Simulation summary

| crystal | case | functional | Bader charge of Be (ground state) [e] |
|---|---|---|---|
| AlN | H_i-Be_Al complex, charge 0, atom: Be with 3 N at 1.72 Å and 3 Al at 2.59 Å, part of the defect | r²SCAN | 1.68 |